Calculated properties

Ag3In(100) (space group C2/m, No. 12), 5.0 Å film; optB88-vdW (remark: doubtful); density of states N(E) averaged over approximately E_F ± 0.2 eV: 0.398 states/eV per atom
Pt2CuZn (space group Fm-3m), (110) surface, 8.5 Å film; PBEsol (remark: doubtful); density of states N(E) averaged over approximately E_F ± 0.2 eV: 0.398 states/eV per atom
FeNiB2 (space group Amm2, No. 38); PBEsol; density of states N(E) averaged over approximately E_F ± 0.2 eV: 0.455 states/eV per atom; mean carrier speed at the Fermi energy: 3.009 10⁵ m/s; spin polarisation near the Fermi level: 6.23 %; largest local spin magnetic moment μ_spin: 0.897 μ_B
CoNi2Si6(100) (space group I4/mmm, No. 139), 7.6 Å film; r²SCAN; density of states N(E) averaged over approximately E_F ± 0.2 eV: 0.250 states/eV per atom
TiCr2Si6 (space group C222, No. 21); rVV10; density of states N(E) averaged over approximately E_F ± 0.2 eV: 0.579 states/eV per atom
PtPb4 (space group Ccce); PBEsol; density of states N(E) averaged over approximately E_F ± 0.2 eV: 0.402 states/eV per atom; VRH shear modulus G: 14.09 GPa; isotropic Young's modulus in the Voigt–Reuss–Hill (VRH) scheme: 38.87 GPa
TaRu3(111) (space group Pm-3m, No. 221), 4.5 Å film; PBEsol; density of states N(E) averaged over approximately E_F ± 0.2 eV: 1.170 states/eV per atom
TiPtSi2(010) (space group Pmc21, No. 26), 4.7 Å film; PBE; density of states N(E) averaged over approximately E_F ± 0.2 eV: 0.770 states/eV per atom
CoCuSn2(11-20) (space group P-3m1, No. 164), 7.9 Å film; LDA; density of states N(E) averaged over approximately E_F ± 0.2 eV: 0.764 states/eV per atom
LiNb2O5(010) (space group Pmmn, No. 59), 18.2 Å film; PBEsol; density of states N(E) averaged over approximately E_F ± 0.2 eV: 0.159 states/eV per atom
Li2AgAl(110) (space group F-43m, No. 216), 8.8 Å film; PBE; density of states N(E) averaged over approximately E_F ± 0.2 eV: 0.309 states/eV per atom
TaNb2N3(010) (space group Amm2, No. 38), 4.4 Å film; PBEsol; density of states N(E) averaged over approximately E_F ± 0.2 eV: 0.926 states/eV per atom
Ru2Rh(001) (space group C2/c, No. 15), 10.6 Å film; LDA; density of states N(E) averaged over approximately E_F ± 0.2 eV: 1.198 states/eV per atom
TiAuCu2(110) (space group P4/mmm, No. 123), 6.7 Å film; PBEsol; density of states N(E) averaged over approximately E_F ± 0.2 eV: 0.889 states/eV per atom; spin polarisation near the Fermi level: 29.27 %; largest local spin magnetic moment μ_spin: 0.468 μ_B
NiAs-type IrSn(10-10), 13.8 Å film; PBEsol; density of states N(E) averaged over approximately E_F ± 0.2 eV: 0.459 states/eV per atom
Hf4C3N(11-20) (space group R-3m, No. 166), 8.2 Å film; r²SCAN; density of states N(E) averaged over approximately E_F ± 0.2 eV: 0.255 states/eV per atom
Ba2PdO3, thin film exposing the (100) face, about 10 Å thick, with Pb for the outermost Ba; PBE; density of states N(E) averaged over approximately E_F ± 0.2 eV: 0.266 states/eV per atom
Zr3WRu2Si3 (space group Amm2), (010) surface, 17.7 Å film; PBE; density of states N(E) averaged over approximately E_F ± 0.2 eV: 0.519 states/eV per atom
CoCu(11-20) (space group P-6m2, No. 187), 6.1 Å film; PBE; density of states N(E) averaged over approximately E_F ± 0.2 eV: 1.044 states/eV per atom; spin polarisation near the Fermi level: -70.63 %; largest local spin magnetic moment μ_spin: 1.814 μ_B
1T-PtSe2 (space group P-3m1), sheet, 4 layers; LDA (remark: doubtful); density of states N(E) averaged over approximately E_F ± 0.2 eV: 0.204 states/eV per atom
rutile VO2 (space group P42/mnm, No. 136); PBE; density of states N(E) averaged over approximately E_F ± 0.2 eV: 0.489 states/eV per atom; spin polarisation near the Fermi level: 91.61 %; largest local spin magnetic moment μ_spin: 0.818 μ_B
TiH2, thin film exposing the (111) face, about 10 Å thick, with Br for the outermost H; MS2; density of states N(E) averaged over approximately E_F ± 0.2 eV: 0.410 states/eV per atom
YAuGe (space group P63mc, No. 186); r2SCAN+rVV10; density of states N(E) averaged over approximately E_F ± 0.2 eV: 0.239 states/eV per atom
Si3CGe2 (space group P3m1, No. 156); PBE; density of states N(E) averaged over approximately E_F ± 0.2 eV: 0.129 states/eV per atom